First-principles data

We ran PBEsol ΔSCF on r²SCAN+rVV10 geometries on a C atom (bonded to 2 N, and to 3 Ru of the surface) of intact adsorbed 1,3-dimethylimidazol-2-ylidene on bare Ru(0001) (coverage 0.99 per nm²) (remark: not checked against measurements) and found that its core-level C 1s binding-energy shift (relative to C bonded to 2 N in gaseous IMe, after adding the adsorbate-free surface's work function) is 0.45 eV.

When the reaction Ni(CH2CHCH2)(Cp)* → Ni(Cp)* + CH2CHCH2* on Al/Ni-terminated NiAl(110) is calculated with rev-vdW-DF2 (remark: this method missed its lab check; DFT didn't follow the whole path), the activation energy from the adsorbed reactant is 1.23 eV and the saddle-point energy with respect to the gaseous reactant is 0.62 eV.

We ran r2SCAN meta-GGA on substitutional Ir on the Al site at the 52.2° Σ75 (3 -4 0)/(2 -11 10) asymmetric grain boundary in CsCl-type IrAl (antisite coverage 1.49 atoms/nm², most stable arrangement identified) (remark: not checked against measurements; a lower structure may exist) and found that its average segregation energy per antisite atom relative to a substitutional site in bulk IrAl (negative if bound) is -2.32 eV.

We ran transition-state theory on r²SCAN+rVV10 on the reaction O-[C4H12NSi]* + HfCp(NMe2)3 → O-Hf(C5H5)(NMe2)2* + [C4H12NSi]NMe2 (HfCp(NMe2)3 = (cyclopentadienyl)tris(dimethylamido)hafnium) at a full inhibitor layer of bis(dimethylamino)dimethylsilane (bound by SiMe2(NMe2)2 + H* → SiC4H12N* + C2H7N; 1.7 per nm²) on a-HfO2 (6.7 OH/nm²) (surface cell area 1.19 nm², p = 10 Pa) (remark: not checked against measurements; a higher saddle may lie on the way; an unconfirmed saddle; one patch of a glass that a learned potential made; other bonds change too; with estimated vibrations) and found that its log10(A / s⁻¹) for the reaction from the adsorbed state at 250 °C is 8.1 and its base-10 logarithm of the unimolecular rate constant from the adsorbed state in s⁻¹ at 250 °C is -11.3.

We ran PBE0-D3(BJ)/SMD//B3LYP-D4 on the aqueous cleavage of the Si-H bond of Si(OH)-H on an edge of a ten-atom cage cut from silicon and capped with H, as on a (100) face (a cluster model of silicon) by F⁻ (3 additional explicit water molecules, 1 M etchant, associative mechanism) (remark: this method missed its lab check) and found that its activation free energy at 25 °C (largest rise from the reactants or any earlier minimum) is 80.1 kJ mol⁻¹ and its log10 of the Eyring rate constant per bond (s⁻¹) at 25 °C and 1 M etchant is -1.2.

We ran HSE06 hybrid DFT on a substitutional Zn dopant in c-silicon (charge 0, spin 1, about C3v symmetry, nucleus: Si with 3 Si at 2.33 to 2.35 Å and 1 Zn at 2.45 Å, 2.45 Å from the atom with the most spin, mean of 3 alike) (remark: the ground state is unsure; sensitive to the k-mesh) and found that its Voronoi atomic spin population ρ is 0.240 electrons, its spin-up minus spin-down s occupation in the atom's PAW sphere is 0.011 electrons, its site-projected net spin of p character (PAW sphere) is 0.098 electrons and its d-orbital spin population in the atom's PAW sphere is 0.003 electrons.

We ran transition-state theory on r²SCAN+rVV10 on the reaction [CHO2]* + MoCl5 → Cl* + [CHO2]MoCl4 at a full inhibitor layer of HCOOH (bound by HCOOH + NH2* → CHO2* + NH3; 4.3 per nm²) on amorphous Si3N4 with 4.3 NH2 and 4.3 NH per nm² (1.16 nm² cell, gas at 10 Pa) (remark: not checked against measurements; its edge-sharing tetrahedra may be unusually reactive; one patch of a glass that a learned potential made; the slab has a lower form; with estimated vibrations) and found that its log10 of the net rate per site in s⁻¹ at 250 °C, ignoring competing reactions is -11.9, its log10 of the net rate per site in s⁻¹ at 400 °C, ignoring competing reactions is -9.4 and its log10 of the net rate per site in s⁻¹ at 550 °C, ignoring competing reactions is -7.8.

We ran binary-encounter-Bethe (BEB) theory on Hartree-Fock orbitals with an ωB97M-V threshold on gaseous SnCl2(C2H4) (name: dichloro(ethylene)tin) (remark: not checked against measurements) and found that its total electron impact ionisation cross-section at 10 eV is 0.111 Å², its total electron impact ionisation cross-section at 12 eV is 0.635 Å², its total electron impact ionisation cross-section at 15 eV is 2.73 Å², its total electron impact ionisation cross-section at 20 eV is 6.42 Å², its total electron impact ionisation cross-section at 30 eV is 11.3 Å² and its total electron impact ionisation cross-section at 50 eV is 14.9 Å².

When S incorporated on the O sublattice in B1 magnesium oxide (lowest-energy structure taken separately for each charge) is calculated with HSE06 hybrid DFT (remark: the supercell may bias an open shell's anisotropy; not checked against measurements), the hydrostatic strain-induced shift in formation energy for charge state q = +1 at ΔV/V = -1.5%, with E_F at the valence band maximum is 255 meV, the hydrostatic strain-induced shift in formation energy for charge state q = +1 at ΔV/V = +1.5%, with E_F at the valence band maximum is -248 meV, the formation energy shift for q = +1 at E_F = E_V under -2% in-plane biaxial strain on (001), energetically preferred orientation is 549 meV, the formation enthalpy change of the defect in charge state +1 with uniaxial loading along [110] to -1% strain, preferred orientation, Fermi energy at the valence-band edge is 90 meV and the formation enthalpy change of the defect in charge state +1 with uniaxial loading along [110] to +1% strain, preferred orientation, Fermi energy at the valence-band edge is -109 meV.

When an isolated pair of neutral Rb atoms (lowest electronic state found, classical scattering by the repulsive part of the potential, by centre-of-mass energy) is calculated with scalar-relativistic LDA (remark: not checked against measurements), the momentum-transfer cross section at 100 eV is 5.29 Å², the momentum-transfer cross section at 300 eV is 3.06 Å², the momentum-transfer cross section at 1000 eV is 1.55 Å² and the momentum-transfer cross section at 3000 eV is 0.811 Å².

When the reaction SiH2Cl2* → SiH2Cl* + Cl* on Co/Si-terminated CoSi(100) precovered with 20.5 Co per nm² (1.17 nm² cell) is calculated with harmonic transition-state theory on optB88-vdW//rev-vdW-DF2 (remark: the same calculation in rev-vdW-DF2 missed its lab check on clean surfaces' barriers; the saddle is mainly another motion than the bond's breaking; further bonds break past the saddle), the log10 of the reactive sticking probability at 300 °C is 0.0.

When HNMe2 adsorbed on TiN(111), with a full layer of NH in the places of the next N (molecular adsorption, coverage 1.08 nm⁻²) is calculated with RPA@PBEsol//r²SCAN+rVV10 (remark: not checked against measurements; an idealized termination), the adsorption energy E_ads (negative = exothermic) is -0.32 eV.

When the gas-phase dissociation HCOOMe → OCH3 + HCO (parent molecule: methyl formate) is calculated with ωB97M-V//ωB97X-D3(BJ) (remark: not checked against measurements), the bond strength (BDE, 0 K) is 4.20 eV.

We ran r²SCAN on HSE06 geometries on a missing O atom in hafnon (hafnium silicate) (charge -3, spin 1/2, about Cs symmetry, nucleus: Si with 3 O at 1.77 to 1.78 Å and 1 Hf at 2.53 Å, 2.53 Å from the atom with the most spin) (remark: the state is in doubt) and found that its Voronoi atomic spin population ρ is 0.225 electrons.

We ran r2SCAN meta-GGA on NbReSi in Ima2 (after r2SCAN structural relaxation, unit cell with c < a < b) and found that its v_F (Fermi-surface average) is 2.33 ×10⁵ m/s.

We ran r²SCAN+rVV10 on In-doped wurtzite Al0.83Sc0.17N with In on 2.08% of cation sites (zero stress, single Al39Sc8InN48 SQS, monodomain state) (remark: not checked against measurements) and found that its elastic constant C11 is 347 GPa, its elastic constant C12 is 144 GPa, its elastic constant C13 is 125 GPa, its elastic constant C33 is 289 GPa and its elastic constant C44 is 106 GPa.

When an In atom (bonded to 6 O; 2.59 Å from the defect) at interstitial H (charge +1; as a hydroxyl; nearest metals Zn at 2.2 Å, In at 2.6 Å, Ga at 2.7 Å, In at 2.8 Å and Ga at 2.9 Å) in amorphous InGaZnO4 is calculated with HSE06 on r²SCAN geometries (remark: such values missed their lab check, which had only other elements; a learned potential made the glass), the quadrupole coupling constant C_Q of ¹¹⁵In is -263 MHz.

When C54 TiSi2(001) with one adsorbed Ru atom per cell (157 Å² surface cell, with a the shortest axis and c the longest) is calculated with r2SCAN meta-GGA (remark: the bare face reconstructs in this cell), the mean Si-Ru bond length between added atoms and substrate is 2.38 Å and the mean Ti-Ru bond length between added atoms and substrate is 2.81 Å.

When the I_1 stacking fault on (0001) in zinc oxide (ZnO) in P6_3mc (3% tensile strain normal to the plane, including the work done against the constant normal stress) is calculated with LDA on r²SCAN geometries (remark: not checked against measurements), the fault energy per unit area is 20.8 mJ/m².

We ran collision-limit rate theory on CCSD(T)//ωB97X-D3(BJ) on the ligand-exchange pathway from MoBr4 + AlCl3 to MoBr3Cl + AlBrCl2 in the gas phase (remark: not checked against measurements; no saddle was found, and the real rate may be far lower) and found that its log10 of the upper-bound bimolecular rate constant in cm³/(molecule·s) at 100 °C (high-pressure limit) is -10.2, its log10 of the upper-bound bimolecular rate constant in cm³/(molecule·s) at 200 °C (high-pressure limit) is -9.9, its log10 of the upper-bound bimolecular rate constant in cm³/(molecule·s) at 300 °C (high-pressure limit) is -9.8 and its log10 of the upper-bound bimolecular rate constant in cm³/(molecule·s) at 400 °C (high-pressure limit) is -9.7.

We ran r²SCAN with HSE06 band edges on P incorporated on the Be sublattice in wurtzite beryllium oxide in P6_3mc (chemical potentials referenced to the elemental phases) (remark: not checked against measurements) and found that its formation energy ΔE_f with the Fermi level at the center of the bandgap is 9.36 eV and its favoured charge state with the Fermi energy at the middle of the band gap is 1 e.

When an In atom (bonded to 6 O; 3.84 Å from the defect) at interstitial H (charge +1; as a hydroxyl; nearest metals Ga at 2.4 Å, In at 2.5 Å, Ga at 2.5 Å, In at 2.6 Å and In at 3.3 Å) in indium gallium oxide (amorphous, 3 In per 1 Ga) is calculated with LAK on r²SCAN geometries (remark: such values missed their lab check, which had only other elements; a learned potential made the glass), the quadrupole coupling constant C_Q of ¹¹⁵In is 83 MHz.

When gaseous SnMe3(NC4H8) (name: trimethyl(pyrrolidino)tin) is calculated with binary-encounter-Bethe (BEB) theory on Hartree-Fock orbitals with an ωB97M-V threshold (remark: not checked against measurements), the total electron impact ionisation cross-section at 8 eV is 0.0925 Å², the total electron impact ionisation cross-section at 10 eV is 0.540 Å², the total electron impact ionisation cross-section at 12 eV is 1.28 Å², the total electron impact ionisation cross-section at 15 eV is 3.44 Å², the total electron impact ionisation cross-section at 20 eV is 9.09 Å² and the total electron impact ionisation cross-section at 30 eV is 17.2 Å².

When the reaction Al(C2H5)(Cp)* → Al(C2H5)* + (Cp)* on Al/Rh-terminated RhAl(110) is calculated with optB88-vdW//rev-vdW-DF2 (remark: the same calculation in rev-vdW-DF2 missed its lab check), the activation energy from the adsorbed reactant is 0.21 eV.

We ran HSE06-D3(BJ)//r²SCAN+rVV10 on the reaction Ga* + 3 F* + 2 Hhfac(g) → GaF(hfac)2(g) + 2 HF(g) at the added Ga atom (originally bonded to 6 F) on GaF3(01-12) with one added GaF3 unit (2.01 nm² cell) (remark: r2SCAN+rVV10 missed its lab check on which materials etch) and found that its ΔE_overall per atom removed is 1.49 eV.

We ran rev-vdW-DF2 on SiH2F on Si-terminated Mo5Si3(110) and found that its Bader charge on the adsorbate (net) is -0.25 e, its adsorption-induced work function change at a coverage of one adsorbate per 1.01 nm² is 0.18 eV and its largest harmonic frequency of the adsorbed species is 2115 cm⁻¹.

We ran PBE0-D3(BJ)//ωB97X-D3(BJ) on the SnCl(NH2)⁻ + Cl dissociation channel of electron attachment to an isolated SnCl2(NH2) molecule (remark: not checked against measurements) and found that its 0 K thermochemical threshold energy is 1.15 eV.

When the reaction MoCl5 → MoCl4* + Cl* at a full inhibitor layer of (dimethylamino)trimethylsilane (bound by SiMe3(NMe2) + H* → SiC3H9* + C2H7N; 3.4 per nm²) on a-TiO2 (4.1 OH/nm²) (1.46 nm² surface unit cell) is calculated with r²SCAN+rVV10 (remark: not checked against measurements; one patch of a glass that a learned potential made), the ΔE, separated reactants → adsorbed products is -0.72 eV.

When N incorporated on the O sublattice in β-gallium(III) oxide (charge +2, spin 1/2, on the O site with 3 Ga at a mean 1.91 Å, about C1 symmetry, nucleus: N with 1 O at 1.35 Å and 2 Ga at 1.95 to 2.10 Å, part of the defect and with the most spin) is calculated with DD-PBE0 on HSE06 geometries, the ¹⁴N isotropic hyperfine coupling constant is 34.0 MHz, the b(¹⁴N) in A∥ = a + 2b is 36.5 MHz, the ¹⁴N nuclear quadrupole coupling constant is -5.18 MHz and the Voronoi atomic spin population ρ is 0.695 electrons.

When AlN:Yb (33.3 cat%), layered hexagonal structure with the layers fixed flat (σ = 0, single SQS configuration, Al32Yb16N48) is calculated with DFT (PBEsol) (remark: not checked against measurements), the energy above the wurtzite phase is 143.0 meV per formula unit.

When polar orthorhombic (Pca21) Hf0.5Zr0.5O2 with Ca on 3.12% of the cation sites and compensating vacancies on 1.56% of the O sites (clamped to the polar phase's (111) plane at +2% biaxial strain, in its own lowest orientation, one quasi-random Zr16Hf15CaO63 cell) is calculated with HSE06 on r²SCAN+rVV10 geometries (remark: not checked against measurements), the calculated band-gap energy (counting any defect levels) is 5.1 eV.

We ran r²SCAN ΔSCF on r²SCAN+rVV10 geometries on a Cl atom (bonded to Ta) of intact adsorbed TaCl5 on a-Al2O3 (7.2 OH/nm²) (surface concentration Γ = 0.90 nm⁻²) (remark: not checked against measurements; one small patch, and a learned potential made the glass; the surface is metastable, as it has a lower form; a bond of the surface opens) and found that its Cl 2p3/2 BE relative to that of Cl bound to Ta in TaCl5 vapor (2.27 Å from the adjacent heavy atom) is -3.52 eV, its initial-state part of the Cl 2p3/2 shift (relative to Cl bonded to Ta in gaseous TaCl5, 2.27 Å from its heavy neighbour) is -2.78 eV and its final-state (screening) part of the Cl 2p3/2 shift (relative to Cl bonded to Ta in gaseous TaCl5, 2.27 Å from its heavy neighbour) is -0.74 eV.